Task: estimate the DFT (PBEsol) result for Ti5VGa6 (space group Immm, no. 71).
Answer: density of states within about 0.4 eV of the Fermi energy 0.687 states/eV per atom, Hill-averaged shear modulus GH 79.20 GPa, Hill-averaged Young's modulus 198.6 GPa, ν_VRH 0.254, polycrystalline longitudinal elastic wave velocity vl 6.022 km s⁻¹ and transverse sound velocity vt of the polycrystalline aggregate 3.459 km s⁻¹

Q: What does DFT (PBEsol) give for the (100) surface of Ni3Cu2Ga (space group Cmmm, no. 65) (film 3.7 angstroms in thickness)?
A: The workfunction is 4.9 eV.

Task: estimate the vdW-DF-cx result for ordered GeGaBiSe0.25S0.75 (space group P3m1, no. 156) (remark: doubtful: it includes the strain energy of another functional's geometry).
Answer: mixing energy relative to GeGaBiSe and GeGaBiS in the P3m1 structure -0.696 meV atom⁻¹

Task: estimate the PBEsol+SOC result for RuCo4Ni2 (space group I4mm, no. 107).
Answer: density of states within about 0.2 eV of the Fermi energy 1.294 states/eV per atom, largest atomic spin magnetic moment 1.672 μB and highest atom-resolved orbital moment mL in absolute value 0.072 μB

Task: estimate the rMS-RPBEl result for RuCo2Cu (space group I-4m2, no. 119).
Answer: density of states within about 0.2 eV of the Fermi energy 0.649 states/eV per atom, average vF 3.350 10⁵ m/s, spin polarization P close to the Fermi level -13.46 % and largest atomic spin magnetic moment 1.979 μB

Task: estimate the DFT (PBEsol) result for Sr2NiGe2 (space group C2/m, no. 12).
Answer: atomic volume 23 Å³/atom

Q: What does DFT (PBEsol) give for CaGeSeO6 (space group P312, no. 149)?
A: The c33 is 145.1 GPa, the c44 is 49.14 GPa, the ν_VRH is 0.276, the polycrystalline longitudinal elastic wave velocity vl is 6.729 km s⁻¹, the transverse sound velocity vt of the polycrystalline aggregate is 3.746 km s⁻¹ and the Debye temperature (elastic) is 548.4 K.

Task: estimate the DFT (r2SCAN) result for Cs5CuBi2 (space group R-3m, no. 166).
Answer: hole effective mass (harmonic mean over directions) 0.915 m_e

Task: estimate the DFT (r2SCAN) result for the (10-10) surface of Cu3Zn (space group P6_3/mmc, no. 194) (film 8.8 angstroms in thickness).
Answer: density of states within about 0.2 eV of the Fermi energy 0.317 states/eV per atom

Task: estimate the DFT (PBEsol) result for Li2ZnSi (space group F-43m, no. 216).
Answer: bulk modulus B 62 GPa

Task: estimate the HSEsol result for the (10-10) surface of FeCo3Ni8 (space group P-31m, no. 162) (film 11.0 angstroms in thickness) (remark: doubtful: it includes the strain energy of another functional's geometry).
Answer: E_surf 2.0 J/m2

Q: What does r²SCAN+D3(BJ) give for neutral H at an interstitial site (H_i) in MgZr2Ti (space group P4/mmm, no. 123) (relative to the pure elements, supercell of 36 atoms) (remark: doubtful: it includes the strain energy of another functional's geometry)?
A: The E_f is -0.9 eV.

Q: What does HISS give for the (11-20) surface of Ru4RhNi (space group P3m1, no. 156) (film 8.0 angstroms in thickness)?
A: The density of states within about 0.2 eV of the Fermi energy is 0.774 states/eV per atom.

Q: What does r²SCAN+D3(BJ) give for a Sb-for-P substitution (Sb_P) in TiP2O6F2 (space group P-3, no. 147) (1 out of 6) (remark: doubtful)?
A: The lattice parameter c is 6.500 Å.

Task: estimate the hybrid DFT (HSE06) result for the (11-20) surface of NiCu2Al (space group R3m, no. 160) (film 3.9 angstroms in thickness).
Answer: workfunction 4.3 eV

Task: estimate the hybrid DFT (HSE06) result for Rb2Al2SeS3 (space group P1).
Answer: mean separation ⟨d⟩ between selenium and its 2 closest neighbors 2.391 Å